Relaxed structures from a DFT study of atomic H adsorbed on Al-terminated θ-CuAl2(001) precovered with 21.9 H per nm²

They can include metastable forms and reference structures, such as a clean host or a free molecule. Learned potentials proposed many of the starting structures, and made any amorphous part.

A slab (Al64Cu24H33), relaxed in rev-vdW-DF2 with the first 48 atoms held:
121
Lattice="12.0884 0 0 0 12.0884 0 0 0 22.5" pbc="T T F"
Al 3.979 0.957 6
Al 10.023 0.957 6
Al 0.957 2.065 6
Al 7.001 2.065 6
Al 5.088 3.979 6
Al 11.132 3.979 6
Al 2.065 5.088 6
Al 8.11 5.088 6
Al 3.979 7.001 6
Al 10.023 7.001 6
Al 0.957 8.11 6
Al 7.001 8.11 6
Al 5.088 10.023 6
Al 11.132 10.023 6
Al 2.065 11.132 6
Al 8.11 11.132 6
Cu 0 0 7.218
Cu 6.044 0 7.218
Cu 3.022 3.022 7.218
Cu 9.066 3.022 7.218
Cu 0 6.044 7.218
Cu 6.044 6.044 7.218
Cu 3.022 9.066 7.218
Cu 9.066 9.066 7.218
Al 2.065 0.957 8.435
Al 8.11 0.957 8.435
Al 5.088 2.065 8.435
Al 11.132 2.065 8.435
Al 0.957 3.979 8.435
Al 7.001 3.979 8.435
Al 3.979 5.088 8.435
Al 10.023 5.088 8.435
Al 2.065 7.001 8.435
Al 8.11 7.001 8.435
Al 5.088 8.11 8.435
Al 11.132 8.11 8.435
Al 0.957 10.023 8.435
Al 7.001 10.023 8.435
Al 3.979 11.132 8.435
Al 10.023 11.132 8.435
Cu 0 0 9.653
Cu 6.044 0 9.653
Cu 3.022 3.022 9.653
Cu 9.066 3.022 9.653
Cu 0 6.044 9.653
Cu 6.044 6.044 9.653
Cu 3.022 9.066 9.653
Cu 9.066 9.066 9.653
Al 7.928 4.904 10.91
Al 4.227 1.198 10.969
Al 10.275 1.198 10.976
Al 1.199 1.815 10.977
Al 7.242 1.816 10.966
Al 4.835 4.196 10.968
Al 10.903 4.222 10.971
Al 1.816 4.832 10.987
Al 4.22 7.227 10.965
Al 10.319 7.27 10.972
Al 1.227 7.849 10.989
Al 4.886 10.23 10.965
Al 10.933 10.265 10.954
Al 1.842 10.894 10.973
Al 7.875 10.908 10.962
Al 7.298 7.805 11.056
H 3.025 0.008 11.194
H 9.059 0.024 11.193
H 6.021 2.985 11.233
H 12.074 3.006 11.196
H 3.006 6.044 11.177
H 0.008 9.037 11.186
H 6.113 9.04 11.209
H 9.021 6.17 11.266
Cu 9.072 3.021 12.224
Cu 6.008 5.984 12.224
Cu 3.039 9.065 12.236
Cu 9.141 9.143 12.216
Cu 0.004 12.081 12.243
Cu 3.001 3.003 12.253
Cu 0.002 6.044 12.258
Cu 6.044 12.081 12.253
H 8.043 8.123 12.773
Al 7.169 4.012 13.352
Al 4.834 7.848 13.546
H 9.108 0.022 13.596
H 3.083 0.053 13.594
Al 1.773 1.202 13.582
Al 7.849 1.177 13.578
Al 4.731 1.704 13.596
Al 10.864 1.794 13.578
H 12.052 3.047 13.606
Al 1.206 4.236 13.584
Al 4.192 4.785 13.58
Al 10.257 4.839 13.553
H 3.033 6.058 13.568
H 9.117 6.16 13.556
Al 1.81 7.267 13.591
Al 10.879 7.861 13.596
H 6.088 9.031 13.599
H 0.041 9.051 13.597
Al 1.231 10.282 13.569
Al 7.249 10.288 13.572
Al 4.233 10.839 13.567
Al 10.311 10.868 13.596
H 5.91 3.004 13.729
Al 7.533 6.516 14.079
H 7.532 4.842 14.784
H 4.475 1.429 15.142
H 10.493 1.462 15.088
H 1.417 1.577 15.088
H 7.514 1.641 15.067
H 4.607 4.544 15.098
H 10.519 4.5 15.087
H 1.583 4.614 15.084
H 4.492 7.481 15.059
H 1.468 7.629 15.102
H 10.499 7.554 15.108
H 4.645 10.488 15.066
H 10.704 10.539 15.102
H 7.717 10.569 15.068
H 1.628 10.675 15.061
H 7.465 7.506 15.309

A slab (Al64Cu24H33), relaxed in rev-vdW-DF2 with the first 48 atoms held:
121
Lattice="12.0884 0 0 0 12.0884 0 0 0 22.5" pbc="T T F"
Al 3.979 0.957 6
Al 10.023 0.957 6
Al 0.957 2.065 6
Al 7.001 2.065 6
Al 5.088 3.979 6
Al 11.132 3.979 6
Al 2.065 5.088 6
Al 8.11 5.088 6
Al 3.979 7.001 6
Al 10.023 7.001 6
Al 0.957 8.11 6
Al 7.001 8.11 6
Al 5.088 10.023 6
Al 11.132 10.023 6
Al 2.065 11.132 6
Al 8.11 11.132 6
Cu 0 0 7.218
Cu 6.044 0 7.218
Cu 3.022 3.022 7.218
Cu 9.066 3.022 7.218
Cu 0 6.044 7.218
Cu 6.044 6.044 7.218
Cu 3.022 9.066 7.218
Cu 9.066 9.066 7.218
Al 2.065 0.957 8.435
Al 8.11 0.957 8.435
Al 5.088 2.065 8.435
Al 11.132 2.065 8.435
Al 0.957 3.979 8.435
Al 7.001 3.979 8.435
Al 3.979 5.088 8.435
Al 10.023 5.088 8.435
Al 2.065 7.001 8.435
Al 8.11 7.001 8.435
Al 5.088 8.11 8.435
Al 11.132 8.11 8.435
Al 0.957 10.023 8.435
Al 7.001 10.023 8.435
Al 3.979 11.132 8.435
Al 10.023 11.132 8.435
Cu 0 0 9.653
Cu 6.044 0 9.653
Cu 3.022 3.022 9.653
Cu 9.066 3.022 9.653
Cu 0 6.044 9.653
Cu 6.044 6.044 9.653
Cu 3.022 9.066 9.653
Cu 9.066 9.066 9.653
Al 7.182 7.926 10.91
Al 4.179 1.199 10.954
Al 10.225 1.163 10.965
Al 1.18 1.828 10.972
Al 7.236 1.842 10.962
Al 4.835 4.22 10.975
Al 10.884 4.22 10.969
Al 1.823 4.836 10.977
Al 7.869 4.837 10.966
Al 4.208 7.243 10.97
Al 10.275 7.216 10.967
Al 1.207 7.853 10.987
Al 10.892 10.248 10.964
Al 4.791 10.292 10.972
Al 1.796 10.871 10.989
Al 7.812 10.826 11.055
H 6.051 3.045 11.194
H 12.085 3.029 11.194
H 3.035 6.028 11.197
H 9.088 6.008 11.235
H 0.017 9.065 11.177
H 3.015 12.06 11.186
H 8.998 12.062 11.21
H 6.089 9.191 11.267
Cu 5.971 0.074 12.216
Cu 3.019 3.014 12.243
Cu 6.039 6.042 12.224
Cu 9.104 9.005 12.222
Cu 12.072 12.086 12.235
Cu 9.066 3.014 12.253
Cu 0.021 6.024 12.253
Cu 3.021 9.065 12.258
H 7.07 11.14 12.771
Al 7.945 7.032 13.349
Al 10.277 10.869 13.545
Al 1.791 1.214 13.568
Al 7.86 1.22 13.572
Al 4.799 1.8 13.596
Al 10.877 1.771 13.567
H 6.002 3.044 13.596
H 12.025 3.076 13.593
Al 1.25 4.222 13.582
Al 7.262 4.198 13.578
Al 10.382 4.722 13.597
Al 4.247 4.815 13.577
H 3.06 6.068 13.606
Al 1.816 7.257 13.584
Al 10.919 7.805 13.58
Al 4.854 7.859 13.553
H 12.077 9.08 13.567
H 5.993 9.181 13.555
Al 1.213 10.287 13.591
Al 4.233 10.881 13.596
H 2.984 12.073 13.597
H 9.023 12.052 13.597
H 9.201 6.024 13.735
Al 7.577 9.538 14.074
H 7.577 7.864 14.78
H 10.467 1.421 15.066
H 4.409 1.471 15.102
H 7.395 1.503 15.069
H 1.395 1.609 15.06
H 10.636 4.45 15.144
H 4.617 4.482 15.088
H 1.604 4.599 15.088
H 7.595 4.663 15.068
H 4.593 7.521 15.087
H 1.44 7.635 15.084
H 10.504 7.567 15.098
H 10.618 10.502 15.058
H 4.611 10.573 15.108
H 1.554 10.652 15.101
H 7.646 10.527 15.305

A slab (Al64Cu24H33), relaxed in rev-vdW-DF2 with the first 48 atoms held:
121
Lattice="12.0884 0 0 0 12.0884 0 0 0 22.5" pbc="T T F"
Al 3.979 0.957 6
Al 10.023 0.957 6
Al 0.957 2.065 6
Al 7.001 2.065 6
Al 5.088 3.979 6
Al 11.132 3.979 6
Al 2.065 5.088 6
Al 8.11 5.088 6
Al 3.979 7.001 6
Al 10.023 7.001 6
Al 0.957 8.11 6
Al 7.001 8.11 6
Al 5.088 10.023 6
Al 11.132 10.023 6
Al 2.065 11.132 6
Al 8.11 11.132 6
Cu 0 0 7.218
Cu 6.044 0 7.218
Cu 3.022 3.022 7.218
Cu 9.066 3.022 7.218
Cu 0 6.044 7.218
Cu 6.044 6.044 7.218
Cu 3.022 9.066 7.218
Cu 9.066 9.066 7.218
Al 2.065 0.957 8.435
Al 8.11 0.957 8.435
Al 5.088 2.065 8.435
Al 11.132 2.065 8.435
Al 0.957 3.979 8.435
Al 7.001 3.979 8.435
Al 3.979 5.088 8.435
Al 10.023 5.088 8.435
Al 2.065 7.001 8.435
Al 8.11 7.001 8.435
Al 5.088 8.11 8.435
Al 11.132 8.11 8.435
Al 0.957 10.023 8.435
Al 7.001 10.023 8.435
Al 3.979 11.132 8.435
Al 10.023 11.132 8.435
Cu 0 0 9.653
Cu 6.044 0 9.653
Cu 3.022 3.022 9.653
Cu 9.066 3.022 9.653
Cu 0 6.044 9.653
Cu 6.044 6.044 9.653
Cu 3.022 9.066 9.653
Cu 9.066 9.066 9.653
Al 10.95 10.207 10.909
Al 4.221 1.207 10.977
Al 10.264 1.205 10.966
Al 1.209 1.823 10.975
Al 7.25 1.823 10.97
Al 4.865 4.215 10.972
Al 10.898 4.201 10.962
Al 1.867 4.844 10.953
Al 7.908 4.88 10.965
Al 4.248 7.261 10.989
Al 1.252 7.841 10.971
Al 7.242 7.883 10.965
Al 4.839 10.278 10.987
Al 1.836 10.888 10.972
Al 7.858 10.914 10.968
Al 10.318 7.306 11.054
H 3.008 0.016 11.196
H 9.043 0.036 11.235
H 6.048 3.014 11.194
H 12.081 2.997 11.193
H 3.029 6.073 11.187
H 9.134 6.07 11.211
H 6.028 9.066 11.178
H 12.044 8.942 11.266
Cu 0.006 0.001 12.225
Cu 3.025 3.03 12.243
Cu 0.076 5.966 12.213
Cu 6.061 6.045 12.235
Cu 9.031 9.125 12.223
Cu 6.024 0.018 12.253
Cu 9.068 3.029 12.253
Cu 3.023 9.066 12.258
H 11.064 6.98 12.779
Al 10.191 11.096 13.352
Al 7.855 7.262 13.546
Al 1.798 1.228 13.578
Al 7.754 1.318 13.596
Al 4.796 1.821 13.581
Al 10.871 1.843 13.578
H 0.041 2.999 13.596
H 6.107 2.968 13.592
Al 1.245 4.241 13.595
Al 7.256 4.271 13.567
Al 4.253 4.829 13.568
Al 10.272 4.823 13.571
H 3.063 6.061 13.598
H 9.107 6.076 13.598
Al 1.81 7.249 13.596
Al 4.831 7.844 13.591
H 0.052 8.948 13.555
H 6.059 9.049 13.567
Al 1.191 10.271 13.554
Al 7.214 10.325 13.58
Al 4.228 10.874 13.583
H 2.986 12.064 13.607
H 8.932 0.016 13.73
Al 10.557 8.591 14.077
H 10.556 10.266 14.782
H 4.441 1.446 15.087
H 10.536 1.38 15.068
H 1.427 1.56 15.088
H 7.498 1.592 15.143
H 4.652 4.436 15.059
H 10.739 4.545 15.068
H 1.636 4.572 15.101
H 7.665 4.622 15.066
H 4.491 7.481 15.102
H 1.432 7.558 15.108
H 7.516 7.629 15.059
H 4.608 10.495 15.082
H 1.455 10.611 15.087
H 7.629 10.565 15.098
H 10.488 7.603 15.309

A slab (Al64Cu24H33), relaxed in rev-vdW-DF2 with the first 48 atoms held:
121
Lattice="12.0884 0 0 0 12.0884 0 0 0 22.5" pbc="T T F"
Al 3.979 0.957 6
Al 10.023 0.957 6
Al 0.957 2.065 6
Al 7.001 2.065 6
Al 5.088 3.979 6
Al 11.132 3.979 6
Al 2.065 5.088 6
Al 8.11 5.088 6
Al 3.979 7.001 6
Al 10.023 7.001 6
Al 0.957 8.11 6
Al 7.001 8.11 6
Al 5.088 10.023 6
Al 11.132 10.023 6
Al 2.065 11.132 6
Al 8.11 11.132 6
Cu 0 0 7.218
Cu 6.044 0 7.218
Cu 3.022 3.022 7.218
Cu 9.066 3.022 7.218
Cu 0 6.044 7.218
Cu 6.044 6.044 7.218
Cu 3.022 9.066 7.218
Cu 9.066 9.066 7.218
Al 2.065 0.957 8.435
Al 8.11 0.957 8.435
Al 5.088 2.065 8.435
Al 11.132 2.065 8.435
Al 0.957 3.979 8.435
Al 7.001 3.979 8.435
Al 3.979 5.088 8.435
Al 10.023 5.088 8.435
Al 2.065 7.001 8.435
Al 8.11 7.001 8.435
Al 5.088 8.11 8.435
Al 11.132 8.11 8.435
Al 0.957 10.023 8.435
Al 7.001 10.023 8.435
Al 3.979 11.132 8.435
Al 10.023 11.132 8.435
Cu 0 0 9.653
Cu 6.044 0 9.653
Cu 3.022 3.022 9.653
Cu 9.066 3.022 9.653
Cu 0 6.044 9.653
Cu 6.044 6.044 9.653
Cu 3.022 9.066 9.653
Cu 9.066 9.066 9.653
Al 7.182 7.926 10.91
Al 4.179 1.198 10.954
Al 10.225 1.163 10.965
Al 1.18 1.828 10.972
Al 7.236 1.841 10.962
Al 4.835 4.22 10.975
Al 10.884 4.22 10.969
Al 1.824 4.836 10.977
Al 7.869 4.837 10.966
Al 4.207 7.243 10.97
Al 10.275 7.216 10.967
Al 1.207 7.853 10.987
Al 10.892 10.248 10.964
Al 4.791 10.292 10.972
Al 1.796 10.871 10.989
Al 7.813 10.826 11.055
H 6.052 3.045 11.194
H 12.085 3.03 11.193
H 3.036 6.028 11.197
H 9.088 6.008 11.236
H 0.017 9.065 11.177
H 3.015 12.059 11.186
H 8.998 12.062 11.21
H 6.089 9.191 11.267
Cu 5.971 0.074 12.216
Cu 3.019 3.013 12.243
Cu 6.039 6.042 12.224
Cu 9.104 9.005 12.223
Cu 12.072 12.086 12.235
Cu 9.066 3.014 12.253
Cu 0.021 6.024 12.253
Cu 3.021 9.065 12.258
H 7.068 11.139 12.77
Al 7.945 7.032 13.349
Al 10.277 10.869 13.545
Al 1.791 1.214 13.568
Al 7.86 1.22 13.572
Al 4.799 1.8 13.596
Al 10.877 1.771 13.567
H 6.002 3.043 13.596
H 12.025 3.075 13.593
Al 1.25 4.222 13.582
Al 7.262 4.198 13.578
Al 10.382 4.722 13.597
Al 4.247 4.815 13.577
H 3.06 6.068 13.606
Al 1.817 7.257 13.584
Al 10.92 7.805 13.58
Al 4.854 7.859 13.553
H 12.077 9.08 13.567
H 5.993 9.181 13.555
Al 1.213 10.287 13.591
Al 4.233 10.881 13.596
H 2.983 12.073 13.597
H 9.023 12.052 13.598
H 9.201 6.024 13.735
Al 7.577 9.537 14.075
H 7.578 7.863 14.78
H 10.467 1.421 15.066
H 4.408 1.471 15.102
H 7.395 1.503 15.069
H 1.395 1.609 15.06
H 10.637 4.449 15.143
H 4.617 4.482 15.088
H 1.605 4.599 15.088
H 7.595 4.662 15.068
H 4.593 7.521 15.087
H 1.44 7.635 15.084
H 10.504 7.567 15.098
H 10.618 10.503 15.058
H 4.611 10.573 15.108
H 1.554 10.652 15.101
H 7.646 10.527 15.306

A slab (Al64Cu24H32), relaxed in rev-vdW-DF2 with the first 48 atoms held:
120
Lattice="12.0884 0 0 0 12.0884 0 0 0 22.5" pbc="T T F"
Al 3.979 0.957 6
Al 10.023 0.957 6
Al 0.957 2.065 6
Al 7.001 2.065 6
Al 5.088 3.979 6
Al 11.132 3.979 6
Al 2.065 5.088 6
Al 8.11 5.088 6
Al 3.979 7.001 6
Al 10.023 7.001 6
Al 0.957 8.11 6
Al 7.001 8.11 6
Al 5.088 10.023 6
Al 11.132 10.023 6
Al 2.065 11.132 6
Al 8.11 11.132 6
Cu 0 0 7.218
Cu 6.044 0 7.218
Cu 3.022 3.022 7.218
Cu 9.066 3.022 7.218
Cu 0 6.044 7.218
Cu 6.044 6.044 7.218
Cu 3.022 9.066 7.218
Cu 9.066 9.066 7.218
Al 2.065 0.957 8.435
Al 8.11 0.957 8.435
Al 5.088 2.065 8.435
Al 11.132 2.065 8.435
Al 0.957 3.979 8.435
Al 7.001 3.979 8.435
Al 3.979 5.088 8.435
Al 10.023 5.088 8.435
Al 2.065 7.001 8.435
Al 8.11 7.001 8.435
Al 5.088 8.11 8.435
Al 11.132 8.11 8.435
Al 0.957 10.023 8.435
Al 7.001 10.023 8.435
Al 3.979 11.132 8.435
Al 10.023 11.132 8.435
Cu 0 0 9.653
Cu 6.044 0 9.653
Cu 3.022 3.022 9.653
Cu 9.066 3.022 9.653
Cu 0 6.044 9.653
Cu 6.044 6.044 9.653
Cu 3.022 9.066 9.653
Cu 9.066 9.066 9.653
Al 4.226 1.204 10.986
Al 10.27 1.203 10.986
Al 1.204 1.819 10.986
Al 7.248 1.819 10.986
Al 4.841 4.226 10.986
Al 10.885 4.225 10.986
Al 1.819 4.841 10.986
Al 7.862 4.84 10.987
Al 4.226 7.247 10.986
Al 10.27 7.247 10.986
Al 1.204 7.862 10.986
Al 7.247 7.862 10.986
Al 4.841 10.27 10.986
Al 10.885 10.269 10.986
Al 1.819 10.885 10.986
Al 7.863 10.885 10.986
H 3.022 0 11.165
H 9.066 0 11.165
H 0 3.022 11.165
H 6.044 3.022 11.165
H 3.022 6.044 11.165
H 9.066 6.044 11.165
H 0 9.066 11.165
H 6.045 9.067 11.165
Cu 0 0 12.245
Cu 6.044 0 12.245
Cu 3.022 3.022 12.245
Cu 9.066 3.022 12.245
Cu 0 6.044 12.245
Cu 6.044 6.044 12.246
Cu 3.022 9.066 12.245
Cu 9.066 9.066 12.245
H 3.021 -0.001 13.582
H 9.066 0.001 13.581
Al 1.803 1.219 13.585
Al 7.847 1.22 13.585
Al 4.826 1.804 13.585
Al 10.869 1.804 13.585
H 0.001 3.021 13.581
H 6.046 3.021 13.582
Al 1.219 4.241 13.585
Al 7.263 4.242 13.587
Al 4.241 4.826 13.585
Al 10.285 4.826 13.585
H 3.021 6.043 13.581
H 9.065 6.043 13.581
Al 1.804 7.263 13.585
Al 7.849 7.264 13.584
Al 4.826 7.848 13.585
Al 10.87 7.848 13.584
H 0.001 9.066 13.582
H 6.044 9.067 13.581
Al 1.219 10.286 13.585
Al 7.263 10.285 13.585
Al 4.241 10.87 13.585
Al 10.285 10.871 13.584
H 4.458 1.436 15.088
H 10.503 1.436 15.088
H 1.436 1.584 15.089
H 7.481 1.584 15.09
H 4.608 4.459 15.089
H 10.652 4.459 15.088
H 1.585 4.607 15.089
H 7.63 4.606 15.091
H 4.46 7.479 15.088
H 10.501 7.479 15.087
H 1.437 7.629 15.089
H 7.48 7.629 15.088
H 4.607 10.503 15.089
H 10.652 10.503 15.088
H 1.584 10.651 15.089
H 7.629 10.653 15.088
